DFT results

Crystal & Symmetry & Case & Method & Quadrupole coupling eQVzz/h of ¹¹⁵In [MHz] & Net spin on the atom (in its Voronoi cell) [electrons] \\
\hline
bixbyite In2O3 & Ia-3 & N on O's site next to a vacancy of In, charge 0, spin 1, on the In site with 6 O at a mean 2.19 Å, about C1 symmetry, nucleus: In with 5 O at 2.09 to 2.18 Å, 3.47 Å from the atom with the most spin & PBEsol on HSE06 geometries & 308 & 0.013 \\